First-principles data

Crystal & Symmetry & System & Theory & Calculated largest E$_{g}$ near the Fermi energy [eV] & Calculated gap between the highest occupied and lowest unoccupied levels [eV] \\
\hline
MgBe$_{2}$P$_{2}$ & #164 & neutral Be-site vacancy (VBe), 45-atom simulation cell & HSE06 hybrid DFT & 1.112 & 0.000 \\
BaGa$_{4}$O$_{7}$ & #15 & S atom occupying an O lattice site (SO) (site 3 of 4), sublattice concentration 1/14 & HSE06 hybrid DFT & 3.997 & 3.997 \\
P & - & 2D sheet & HSE06 hybrid DFT & 1.584 & 1.584 \\
CaWO4 & I41/a & - & r2SCAN meta-GGA & 4.489 & 4.489 \\